Relaxed structures from a DFT study of an O vacancy near the interface of orthorhombic Hf0.5Zr0.5O2(100) on amorphous Al2O3

They can include metastable forms and reference structures, such as a clean host or a free molecule. Learned potentials proposed many of the starting structures, and made any amorphous part.

A periodic cell (Al54Hf25O180Zr25, charge +2), relaxed in r2SCAN:
284
Lattice="11.3069 0 0 0.0483 11.343 0 0 0 24.4208" pbc="T T T"
O 6.199 1.591 0.093
O 7.138 3.973 0.063
O 3.646 8.172 0.12
O 7.551 8.691 0.113
O 4.504 10.734 0.064
O 1.43 3.402 0.19
O 4.71 4.48 0.227
O 8.678 6.116 0.216
O 10.121 10.081 0.349
O 8.936 2.145 0.436
O 11.182 6.474 0.505
O 1.842 10.973 0.495
Zr 6.425 11.113 0.981
Zr 4.171 6.384 1.08
Zr 1.93 1.638 1.161
Zr 8.872 4.237 1.198
Zr 11.123 8.35 1.223
Hf 1.107 5.061 1.446
Hf 9.889 0.616 1.547
Hf 5.549 3.039 1.467
Hf 7.573 7.217 1.526
Hf 3.276 9.726 1.475
O 3.811 1.803 1.798
O 8.194 10.933 1.941
O 1.569 8.589 2.048
O 10.677 4.027 2.068
O 5.952 6.164 2.236
O 9.481 7.917 2.41
O 0.43 1.128 2.498
O 2.825 5.63 2.541
O 5.107 10.212 2.464
O 7.323 3.403 2.568
O 6.088 1.204 2.7
O 3.882 7.997 2.736
O 1.653 3.387 2.792
O 8.384 5.667 2.813
O 10.598 10.268 2.832
O 0.402 6.38 3.103
O 7.12 8.54 3.11
O 2.657 10.942 3.108
O 9.402 1.769 3.188
O 4.89 3.926 3.222
Zr 4.369 0.636 3.737
Zr 8.835 9.653 3.719
Zr 11.168 2.885 3.796
Zr 2.133 7.419 3.802
Zr 6.603 5.123 3.887
Hf 7.576 1.837 4.086
Hf 3.091 4.078 4.131
Hf 9.907 6.36 4.085
Hf 5.35 8.643 4.101
Hf 0.821 10.89 4.099
O 3.187 2.012 4.628
O 0.954 8.851 4.633
O 7.732 11.11 4.613
O 10.016 4.329 4.659
O 5.454 6.609 4.704
O 0.159 1.268 5.132
O 2.425 5.818 5.143
O 9.23 8.086 5.088
O 4.701 10.38 5.12
O 6.951 3.522 5.197
O 5.814 1.296 5.366
O 1.325 3.542 5.413
O 8.109 5.823 5.39
O 3.57 8.119 5.386
O 10.374 10.361 5.413
O 8.861 2.011 5.82
O 4.362 4.283 5.847
O 11.144 6.554 5.815
O 6.638 8.841 5.808
O 2.099 11.067 5.832
Zr 1.964 1.776 6.417
Zr 8.762 4.077 6.425
Zr 4.236 6.358 6.425
Zr 11.022 8.622 6.403
Zr 6.52 10.894 6.393
Hf 9.996 0.603 6.721
Hf 0.978 5.134 6.737
Hf 7.776 7.41 6.72
Hf 3.27 9.685 6.748
Hf 5.51 2.864 6.753
O 3.802 1.697 7.298
O 10.601 3.97 7.301
O 6.091 6.247 7.259
O 1.553 8.561 7.291
O 8.335 10.802 7.297
O 0.47 1.094 7.745
O 2.749 5.64 7.737
O 7.279 3.394 7.775
O 9.537 7.939 7.762
O 5.063 10.184 7.803
O 6.166 1.134 8.026
O 8.462 5.661 7.995
O 3.91 7.943 8.018
O 10.673 10.188 8.019
O 1.628 3.37 8.058
O 9.417 1.744 8.48
O 4.908 3.962 8.496
O 0.389 6.279 8.458
O 7.174 8.494 8.466
O 2.698 10.796 8.504
Zr 4.404 0.566 9.042
Zr 6.629 5.151 9.023
Zr 2.131 7.375 9.025
Zr 11.121 2.85 9.06
Zr 8.863 9.7 9.069
Hf 0.836 10.816 9.296
Hf 7.619 1.844 9.408
Hf 3.104 4.006 9.368
Hf 9.893 6.382 9.351
Hf 5.394 8.564 9.415
O 5.372 6.524 9.849
O 0.947 8.808 9.915
O 3.222 1.963 9.95
O 10.062 4.355 9.982
O 7.72 11.154 9.963
O 0.204 1.176 10.326
O 2.433 5.72 10.272
O 6.998 3.568 10.363
O 9.302 8.103 10.415
O 4.749 10.321 10.527
O 8.063 5.876 10.552
O 10.309 10.425 10.616
O 5.753 1.332 10.692
O 1.316 3.463 10.721
O 3.532 8.054 10.701
O 6.771 8.872 11.032
O 8.891 2.013 11.154
O 4.345 4.231 11.236
O 11.13 6.603 11.184
O 2.13 10.91 11.211
Zr 1.91 1.552 11.543
Zr 8.636 4.157 11.648
Zr 11.066 8.748 11.636
Zr 4.108 6.265 11.67
Zr 6.537 10.853 11.692
Hf 0.834 5.055 11.881
Hf 7.884 7.407 11.961
Hf 10.023 0.602 12.144
Hf 3.411 9.547 12.127
Hf 5.349 2.723 12.153
O 5.908 6.807 12.387
O 10.472 4.109 12.628
O 8.447 10.678 12.697
O 3.451 1.985 12.796
O 2.355 5.954 12.77
O 1.511 8.546 12.803
O 0.405 1.603 12.94
O 7.069 3.416 12.947
O 8.345 5.708 13.11
O 9.669 8.089 13.108
O 11.11 10.354 13.103
O 6.128 0.934 13.19
O 5.221 9.807 13.239
O 3.817 7.729 13.51
O 7.39 8.245 13.838
O 9.414 1.965 13.877
Al 10.981 2.949 13.889
O 1.389 3.882 13.855
Al 5.64 7.789 13.919
O 2.875 10.447 13.926
Al 2.084 7.196 14.062
Al 8.653 9.513 14.064
Al 2.908 2.923 14.207
O 4.381 3.868 14.228
Al 1.197 9.944 14.167
Al 7.874 2.681 14.299
O 0.287 6.36 14.484
Al 7.676 5.717 14.734
Al 10.164 7.366 14.699
Al 6.346 0.312 14.814
O 5.934 6.08 14.877
Al 4.214 9.904 15.013
Al 4.427 5.235 15.284
O 1.513 8.454 15.302
O 7.725 10.534 15.254
O 8.107 4.101 15.365
Al 0.981 4.933 15.359
O 2.694 5.878 15.448
O 10.007 9.072 15.372
O 6.964 1.796 15.467
O 10.863 3.776 15.534
O 5.302 8.501 15.531
O 2.293 2.221 15.615
O 0.776 11.037 15.603
O 8.897 6.64 15.717
O 5.017 11.319 15.806
Al 1.606 0.97 16.51
Al 9.408 3.841 16.51
Al 10.963 10.049 16.501
O 3.27 9.839 16.57
Al 8.162 10.32 16.943
Al 6.185 8.138 17.005
Al 2.105 8.672 16.958
O 4.359 5.069 17.087
Al 7.279 2.007 17.15
O 9.037 2.298 17.296
O 1.066 5.171 17.253
O 7.915 8.623 17.358
O 9.76 10.918 17.405
O 6.74 6.436 17.492
Al 4.322 10.982 17.483
Al 2.763 5.719 17.589
Al 8.596 6.881 17.598
O 7.231 0.315 17.725
O 9.364 5.086 17.75
O 2.757 0.619 17.832
O 0.408 1.345 17.801
O 6.431 3.286 17.833
O 0.632 9.269 17.773
Al 5.894 4.895 17.944
O 5.42 9.426 17.918
O 2.685 7.428 18.053
Al 10.028 1.172 18.28
Al 11.004 5.533 18.286
O 10.447 7.195 18.348
O 5.018 0.228 19.058
Al 1.616 1.085 19.163
Al 11.195 8.547 19.218
Al 6.883 0.174 19.442
O 2.956 5.487 19.461
Al 5.13 9.331 19.618
O 1.676 2.882 19.72
O 5.796 4.96 19.712
O 10.223 2.213 19.785
O 8.122 6.717 19.771
O 5.144 7.542 19.829
O 8.84 0.301 19.864
O 10.84 4.848 19.906
Al 3.311 7.324 19.896
O 3.367 9.226 19.898
O 0.525 11.031 19.987
O 9.785 9.005 20.186
O 6.828 1.688 20.323
O 4.421 2.837 20.318
O 8.094 3.778 20.294
Al 3.037 3.918 20.282
Al 9.07 5.181 20.311
Al 6.391 6.452 20.355
O 6.553 10.082 20.378
O 2.7 0.54 20.495
Al 4.373 1.077 20.459
Al 0.119 3.26 20.451
Al 6.228 3.397 20.523
Al 8.606 2.07 20.612
O 0.975 8.542 20.682
Al 2.08 10.183 20.698
Al 10.188 10.701 20.676
Al 8.957 7.741 21.256
O 9.28 6.025 21.803
O 3.107 7.17 21.809
O 4.972 0.288 21.947
O 2.547 4.288 21.975
O 0.246 2.776 22.136
O 6.431 6.255 22.085
O 7.742 8.704 22.063
Al 6.334 10.334 22.13
O 6.254 3.508 22.31
Al 0.335 8.069 22.337
O 8.769 2.099 22.366
O 0.509 6.319 22.423
O 2.749 10.076 22.378
O 10.356 10.633 22.388
O 5.31 8.908 22.529
Al 2.175 5.893 22.678
Al 3.617 8.575 22.837
O 9.935 8.072 22.853
Al 1.815 2.98 22.953
Al 3.621 0.118 23.12
Al 6.594 7.789 23.13
O 2.742 1.589 23.38
Al 10.206 2.464 23.429
Al 6.068 4.974 23.429
Al 10.125 5.984 23.429
Al 8.854 9.602 23.44
O 7.473 10.901 23.373
Al 7.356 2.476 23.456
O 0.866 8.939 23.736
O 10.079 4.205 23.822
Al 0.297 10.69 23.803
O 11.167 1.109 24.246
O 5.947 6.682 24.343
O 2.444 5.841 24.395

A periodic cell (Al54Hf25O180Zr25, charge +2), relaxed in r2SCAN:
284
Lattice="11.3069 0 0 0.0483 11.343 0 0 0 24.4208" pbc="T T T"
O 7.122 3.955 0.031
O 6.181 1.597 0.064
O 8.638 6.094 0.142
O 3.641 8.162 0.127
O 7.582 8.647 0.074
O 4.539 10.739 0.117
O 1.393 3.39 0.181
O 4.706 4.473 0.199
O 10.091 10.057 0.377
O 8.961 2.149 0.472
O 11.142 6.45 0.489
O 1.85 10.986 0.517
Zr 6.432 11.126 0.975
Zr 4.164 6.371 1.065
Zr 1.922 1.636 1.173
Zr 8.867 4.236 1.154
Zr 11.115 8.3 1.288
Hf 1.08 5.063 1.423
Hf 5.544 3.046 1.453
Hf 7.57 7.205 1.504
Hf 3.272 9.723 1.486
Hf 9.877 0.599 1.56
O 3.803 1.813 1.801
O 8.181 10.921 1.966
O 10.659 4.031 2.06
O 1.573 8.609 2.087
O 5.948 6.153 2.207
O 9.436 7.909 2.424
O 0.415 1.121 2.506
O 2.796 5.637 2.528
O 5.101 10.217 2.494
O 7.314 3.407 2.552
O 6.082 1.214 2.688
O 3.884 7.99 2.735
O 1.634 3.388 2.785
O 8.379 5.66 2.785
O 10.582 10.252 2.855
O 0.368 6.436 3.066
O 7.096 8.529 3.095
O 2.652 10.95 3.118
O 9.392 1.759 3.205
O 4.877 3.938 3.208
Zr 4.362 0.642 3.734
Zr 8.803 9.653 3.721
Zr 11.149 2.886 3.79
Zr 2.129 7.428 3.799
Zr 6.595 5.127 3.868
Hf 7.563 1.845 4.081
Hf 3.075 4.08 4.118
Hf 9.883 6.365 4.079
Hf 5.338 8.656 4.097
Hf 0.81 10.89 4.105
O 3.172 2.018 4.623
O 0.946 8.856 4.649
O 7.712 11.117 4.619
O 10.003 4.334 4.656
O 5.444 6.61 4.691
O 0.143 1.273 5.136
O 2.409 5.818 5.131
O 9.214 8.089 5.093
O 4.686 10.392 5.134
O 6.938 3.532 5.192
O 5.801 1.307 5.364
O 1.306 3.547 5.406
O 8.096 5.83 5.381
O 3.558 8.124 5.38
O 10.357 10.368 5.426
O 8.84 2.02 5.829
O 4.346 4.286 5.841
O 11.131 6.559 5.804
O 6.63 8.851 5.803
O 2.083 11.077 5.837
Zr 1.95 1.784 6.41
Zr 8.745 4.084 6.421
Zr 4.227 6.361 6.412
Zr 11.006 8.628 6.402
Zr 6.504 10.907 6.393
Hf 9.979 0.611 6.725
Hf 5.497 2.875 6.749
Hf 0.964 5.14 6.726
Hf 7.763 7.418 6.716
Hf 3.261 9.695 6.743
O 3.79 1.707 7.291
O 10.58 3.98 7.304
O 6.081 6.25 7.255
O 1.539 8.575 7.29
O 8.316 10.816 7.305
O 0.452 1.106 7.747
O 2.733 5.653 7.722
O 7.264 3.408 7.787
O 9.521 7.947 7.766
O 5.052 10.196 7.808
O 6.152 1.151 8.033
O 1.611 3.383 8.05
O 8.447 5.668 8
O 3.903 7.952 8
O 10.649 10.199 8.028
O 9.395 1.76 8.493
O 4.896 3.973 8.494
O 0.37 6.286 8.452
O 7.16 8.505 8.462
O 2.684 10.802 8.5
Zr 4.386 0.584 9.042
Zr 6.615 5.161 9.026
Zr 2.114 7.39 9.005
Zr 11.105 2.862 9.054
Zr 8.839 9.719 9.073
Hf 9.877 6.398 9.347
Hf 0.82 10.827 9.292
Hf 7.597 1.863 9.421
Hf 3.09 4.012 9.359
Hf 5.378 8.587 9.399
O 5.359 6.543 9.833
O 3.183 1.968 9.926
O 0.915 8.814 9.908
O 10.067 4.372 10.008
O 7.705 11.181 9.972
O 0.173 1.189 10.326
O 2.42 5.732 10.252
O 6.98 3.584 10.401
O 9.284 8.119 10.418
O 4.729 10.338 10.522
O 8.052 5.888 10.563
O 10.287 10.446 10.63
O 5.731 1.351 10.711
O 1.301 3.473 10.716
O 3.507 8.071 10.658
O 6.766 8.904 11.024
O 8.877 2.038 11.184
O 4.343 4.245 11.224
O 11.107 6.621 11.184
O 2.089 10.914 11.186
Zr 1.883 1.559 11.529
Zr 4.089 6.282 11.632
Zr 11.042 8.768 11.634
Zr 8.632 4.173 11.667
Zr 6.515 10.883 11.701
Hf 0.793 5.063 11.857
Hf 7.869 7.433 11.954
Hf 3.383 9.559 12.087
Hf 10.014 0.627 12.157
Hf 5.365 2.765 12.187
O 5.904 6.831 12.352
O 3.438 1.988 12.74
O 10.467 4.133 12.67
O 2.323 5.927 12.748
O 8.43 10.712 12.707
O 1.491 8.556 12.776
O 0.391 1.645 12.947
O 7.099 3.445 13.018
O 8.366 5.745 13.129
O 9.651 8.116 13.131
O 11.087 10.367 13.123
O 6.109 0.954 13.218
O 5.187 9.812 13.207
O 3.799 7.721 13.404
O 7.365 8.282 13.84
O 9.424 2.002 13.945
Al 5.603 7.855 13.858
O 2.846 10.486 13.878
Al 10.97 2.981 13.952
O 1.375 3.873 13.961
Al 2.087 7.206 14.002
O 4.412 3.814 14.12
Al 8.648 9.539 14.066
Al 2.903 2.89 14.174
Al 1.186 9.941 14.163
Al 7.927 2.775 14.402
O 0.272 6.401 14.509
Al 7.656 5.758 14.726
Al 10.115 7.364 14.723
Al 6.391 0.381 14.845
O 5.923 6.118 14.814
Al 4.189 10.002 14.974
Al 4.491 5.18 15.156
O 1.583 8.446 15.258
O 7.753 10.576 15.269
Al 0.925 4.977 15.389
O 2.778 5.884 15.356
O 9.976 9.055 15.423
O 6.998 1.853 15.531
O 2.409 2.061 15.545
O 8.082 4.195 15.487
O 5.192 8.54 15.472
O 10.796 3.894 15.605
O 0.756 10.978 15.633
O 5.01 0.001 15.813
O 8.841 6.654 15.777
Al 1.684 0.879 16.483
O 3.203 9.971 16.516
Al 10.971 9.983 16.556
Al 9.408 4.11 16.685
O 4.393 4.867 16.934
Al 2.188 8.651 16.904
Al 6.01 8.186 16.966
Al 8.174 10.325 16.956
Al 7.331 2.04 17.219
O 1.193 5.233 17.22
Al 2.912 5.755 17.236
O 9.076 2.453 17.34
O 7.777 8.637 17.336
O 6.495 6.468 17.442
O 9.787 10.939 17.432
Al 4.333 11.019 17.484
Al 8.247 6.869 17.628
O 0.485 1.378 17.73
O 0.623 9.059 17.742
O 7.297 0.335 17.771
O 3.064 7.401 17.796
O 2.793 0.635 17.863
Al 5.827 4.851 17.935
O 5.291 9.441 17.92
O 6.445 3.265 17.959
O 9.197 5.347 18.003
Al 10.12 1.251 18.124
O 5.029 0.271 19.038
Al 0.932 5.478 18.96
Al 1.635 1.028 19.147
O 2.77 5.294 19.315
Al 6.873 0.109 19.481
O 1.113 7.117 19.48
Al 0.329 8.682 19.487
O 7.995 6.857 19.645
Al 4.984 9.266 19.614
O 1.649 2.792 19.739
O 5.763 4.984 19.695
O 10.206 1.98 19.785
O 10.962 4.649 19.814
Al 3.06 7.324 19.804
O 4.964 7.503 19.848
O 3.189 9.231 19.836
Al 9.138 5.148 19.934
O 0.537 10.954 19.866
O 9.95 8.848 20.049
O 8.683 0.114 20.099
O 8.168 3.715 20.214
O 6.797 1.663 20.327
O 4.447 2.828 20.296
Al 3.027 3.806 20.282
Al 6.315 6.503 20.333
Al 6.285 3.405 20.437
O 6.412 10.002 20.351
O 2.717 0.567 20.541
Al 4.426 1.077 20.472
Al 0.067 3.073 20.468
Al 8.574 1.956 20.63
Al 10.179 10.602 20.66
Al 2.127 10.269 20.868
Al 8.976 7.708 21.14
O 0.964 8.938 21.151
O 9.369 5.994 21.506
O 3.072 7.153 21.791
O 2.512 4.258 21.944
O 5.025 0.298 21.967
O 6.496 6.268 22.048
O 7.797 8.731 21.999
Al 6.362 10.29 22.112
O 0.232 2.668 22.152
O 6.258 3.54 22.243
O 8.738 2.074 22.381
O 0.505 6.309 22.427
O 10.333 10.562 22.395
Al 0.32 8.06 22.507
O 5.346 8.872 22.543
O 2.881 10.098 22.472
Al 2.166 5.875 22.663
Al 3.655 8.531 22.836
O 9.897 7.967 22.859
Al 1.8 2.951 22.956
Al 6.652 7.772 23.105
Al 3.71 0.152 23.174
Al 10.075 5.968 23.301
O 2.777 1.6 23.399
Al 10.175 2.433 23.444
Al 7.291 2.49 23.388
Al 6.074 4.987 23.396
Al 8.869 9.583 23.422
O 7.461 10.869 23.394
O 10.047 4.196 23.754
O 0.841 8.923 23.896
Al 0.272 10.662 23.856
O 11.147 1.074 24.255
O 5.927 6.673 24.298
O 2.435 5.822 24.379

A periodic cell (Al54Hf25O180Zr25, charge +1, net moment 1 μB), relaxed in r2SCAN:
284
Lattice="11.3069 0 0 0.0483 11.343 0 0 0 24.4208" pbc="T T T"
O 7.114 3.95 0.013
O 6.181 1.595 0.062
O 8.622 6.105 0.144
O 3.618 8.167 0.115
O 7.535 8.675 0.105
O 4.503 10.752 0.098
O 1.385 3.39 0.175
O 4.696 4.473 0.206
O 10.085 10.056 0.385
O 8.993 2.163 0.51
O 11.132 6.442 0.496
O 1.826 10.976 0.522
Zr 6.426 11.108 0.948
Zr 8.862 4.238 1.144
Zr 4.146 6.375 1.059
Zr 1.914 1.632 1.157
Zr 11.106 8.3 1.253
Hf 1.072 5.059 1.42
Hf 5.54 3.039 1.451
Hf 7.555 7.203 1.504
Hf 3.261 9.723 1.472
Hf 9.877 0.599 1.56
O 3.793 1.812 1.799
O 8.171 10.93 1.964
O 10.65 4.037 2.068
O 1.559 8.595 2.07
O 5.934 6.15 2.215
O 9.438 7.908 2.417
O 0.416 1.122 2.507
O 7.309 3.405 2.547
O 2.793 5.631 2.525
O 5.096 10.21 2.477
O 6.073 1.212 2.687
O 3.874 7.989 2.731
O 1.63 3.387 2.783
O 8.372 5.66 2.788
O 10.577 10.255 2.863
O 0.37 6.417 3.079
O 7.094 8.525 3.103
O 2.648 10.939 3.12
O 9.394 1.752 3.219
O 4.874 3.929 3.21
Zr 4.357 0.639 3.725
Zr 8.8 9.65 3.714
Zr 11.146 2.886 3.787
Zr 2.12 7.426 3.793
Zr 6.59 5.124 3.866
Hf 7.559 1.84 4.074
Hf 3.072 4.078 4.114
Hf 9.88 6.363 4.074
Hf 5.331 8.653 4.091
Hf 0.806 10.891 4.104
O 3.17 2.014 4.622
O 0.945 8.855 4.646
O 7.711 11.113 4.62
O 10.001 4.333 4.659
O 5.44 6.609 4.691
O 0.143 1.274 5.138
O 2.41 5.818 5.13
O 9.215 8.089 5.091
O 4.686 10.389 5.128
O 6.939 3.528 5.188
O 5.8 1.304 5.364
O 1.308 3.547 5.407
O 8.093 5.829 5.38
O 3.556 8.124 5.38
O 10.361 10.367 5.433
O 8.837 2.016 5.833
O 4.346 4.284 5.84
O 11.129 6.559 5.806
O 6.626 8.848 5.804
O 2.084 11.076 5.838
Zr 1.951 1.784 6.411
Zr 8.747 4.082 6.419
Zr 4.228 6.362 6.411
Zr 11.007 8.627 6.404
Zr 6.507 10.904 6.391
Hf 9.981 0.611 6.727
Hf 5.498 2.873 6.748
Hf 0.965 5.14 6.726
Hf 7.765 7.418 6.713
Hf 3.262 9.694 6.743
O 3.791 1.706 7.293
O 10.584 3.978 7.302
O 6.083 6.249 7.251
O 1.54 8.575 7.291
O 8.318 10.813 7.307
O 0.456 1.105 7.748
O 2.735 5.653 7.721
O 7.264 3.408 7.782
O 9.524 7.946 7.766
O 5.054 10.196 7.807
O 6.153 1.151 8.034
O 8.453 5.668 7.995
O 3.905 7.952 8.002
O 10.651 10.198 8.034
O 1.614 3.384 8.055
O 9.4 1.761 8.491
O 4.898 3.973 8.493
O 0.375 6.287 8.452
O 7.164 8.504 8.458
O 2.687 10.802 8.502
Zr 4.39 0.583 9.047
Zr 6.621 5.162 9.023
Zr 2.12 7.389 9.01
Zr 11.108 2.863 9.058
Zr 8.841 9.716 9.082
Hf 0.823 10.826 9.298
Hf 7.603 1.863 9.422
Hf 3.095 4.012 9.365
Hf 9.883 6.397 9.35
Hf 5.384 8.586 9.403
O 5.363 6.542 9.827
O 3.187 1.968 9.931
O 0.927 8.814 9.913
O 10.063 4.37 10
O 7.712 11.183 9.97
O 0.182 1.191 10.325
O 2.43 5.733 10.255
O 6.99 3.587 10.39
O 9.301 8.118 10.421
O 4.738 10.336 10.521
O 8.058 5.894 10.555
O 10.299 10.444 10.634
O 5.737 1.35 10.713
O 1.306 3.478 10.725
O 3.516 8.071 10.664
O 6.787 8.907 11.011
O 8.884 2.034 11.177
O 4.354 4.244 11.222
O 11.121 6.617 11.183
O 2.1 10.916 11.192
Zr 1.885 1.56 11.539
Zr 4.103 6.285 11.637
Zr 11.059 8.768 11.647
Zr 8.633 4.175 11.667
Zr 6.522 10.878 11.706
Hf 0.808 5.066 11.878
Hf 7.887 7.436 11.961
Hf 3.39 9.555 12.103
Hf 10.016 0.627 12.164
Hf 5.364 2.761 12.194
O 5.914 6.851 12.341
O 3.442 1.987 12.747
O 10.47 4.133 12.665
O 8.445 10.702 12.701
O 2.351 5.927 12.753
O 1.502 8.549 12.793
O 0.391 1.647 12.95
O 7.103 3.429 13.002
O 8.349 5.737 13.113
O 9.678 8.106 13.139
O 11.109 10.373 13.124
O 6.117 0.947 13.22
O 5.198 9.81 13.197
O 3.813 7.723 13.419
O 7.385 8.292 13.834
O 9.419 2 13.934
O 1.383 3.872 13.948
Al 5.624 7.849 13.868
O 2.857 10.472 13.894
Al 10.966 2.985 13.953
Al 2.107 7.193 14.029
O 4.427 3.817 14.118
Al 8.674 9.541 14.075
Al 2.914 2.899 14.179
Al 1.192 9.936 14.193
Al 7.921 2.772 14.4
O 0.313 6.391 14.486
Al 7.689 5.777 14.74
Al 10.175 7.38 14.747
O 5.947 6.124 14.793
Al 6.398 0.382 14.851
Al 4.204 9.984 14.991
Al 4.52 5.188 15.159
O 1.583 8.437 15.287
O 7.785 10.606 15.26
Al 0.943 4.967 15.392
O 2.806 5.869 15.365
O 10.016 9.08 15.41
O 6.976 1.867 15.532
O 2.414 2.067 15.544
O 8.08 4.193 15.466
O 5.232 8.541 15.477
O 10.795 3.897 15.59
O 0.77 10.973 15.659
O 8.905 6.643 15.751
O 5.068 11.336 15.815
Al 1.686 0.892 16.496
O 3.221 9.953 16.522
Al 10.994 9.967 16.599
Al 9.396 4.095 16.676
O 4.472 4.895 16.93
Al 2.203 8.647 16.94
Al 6.077 8.184 16.971
Al 8.203 10.353 16.952
Al 7.336 2.042 17.22
O 1.222 5.188 17.199
O 9.084 2.422 17.287
Al 2.953 5.713 17.279
O 7.801 8.685 17.312
O 6.613 6.493 17.432
O 9.814 10.95 17.447
Al 4.34 11.006 17.49
O 0.499 1.419 17.731
Al 8.44 6.943 17.668
O 7.317 0.345 17.777
O 3.071 7.381 17.803
O 0.674 9.105 17.809
O 2.798 0.631 17.864
Al 5.929 4.889 17.917
O 5.301 9.422 17.92
O 6.468 3.263 17.99
O 9.094 5.234 18.019
Al 10.136 1.266 18.125
Al 0.92 5.433 18.928
O 5.056 0.267 19.022
Al 1.649 1.057 19.165
O 2.792 5.23 19.247
Al 0.099 8.392 19.383
Al 6.9 0.1 19.488
O 1.186 7.035 19.519
Al 4.986 9.263 19.611
O 5.76 4.992 19.677
O 7.958 6.86 19.704
O 10.156 2.035 19.759
O 1.639 2.798 19.764
O 10.952 4.648 19.822
Al 3.051 7.354 19.793
O 3.195 9.242 19.831
Al 9.12 5.151 19.929
O 4.947 7.503 19.864
O 0.529 11.163 19.97
O 8.691 0.127 20.134
O 9.846 8.893 20.106
O 6.781 1.654 20.345
O 4.447 2.823 20.286
O 8.143 3.722 20.261
Al 3.031 3.801 20.273
Al 6.29 6.498 20.344
Al 6.275 3.408 20.404
O 6.415 9.997 20.354
O 2.762 0.558 20.524
Al 4.456 1.071 20.457
Al 0.045 3.07 20.468
Al 8.559 1.962 20.641
Al 10.218 10.613 20.67
Al 2.053 10.272 20.79
O 0.851 8.941 21.01
Al 8.909 7.702 21.143
O 9.352 5.994 21.523
O 3.04 7.171 21.789
O 2.498 4.272 21.936
O 5.021 0.291 21.97
O 7.753 8.727 22.039
O 6.441 6.273 22.068
Al 6.351 10.282 22.11
O 0.207 2.675 22.157
O 6.209 3.548 22.229
O 8.711 2.077 22.404
O 0.479 6.34 22.425
Al 0.278 8.098 22.438
O 2.803 10.099 22.431
O 10.317 10.559 22.416
O 5.305 8.887 22.552
Al 2.136 5.892 22.652
Al 3.605 8.551 22.82
Al 1.783 2.957 22.942
O 9.868 7.974 22.881
Al 3.668 0.139 23.128
Al 6.604 7.783 23.122
Al 7.231 2.502 23.342
Al 10.062 5.983 23.291
O 2.752 1.596 23.393
Al 6.051 4.989 23.393
Al 8.856 9.581 23.422
O 7.447 10.873 23.396
Al 10.159 2.439 23.453
O 10.039 4.207 23.759
O 0.827 8.921 23.849
Al 0.26 10.664 23.841
O 11.143 1.074 24.254
O 5.915 6.678 24.322
O 2.421 5.822 24.372
